DFT (PBEsol) run on Zr at the Σ3 (112)[1-10] symmetric tilt grain boundary of bcc Mo, 1 solute atom per 0.73 nm² (remark: only its sign in r2SCAN was checked against measurements) finished: Rice-Wang change in the work of separation per solute atom (negative if embrittling) (solute at its most stable site on either fracture surface) = -0.99 eV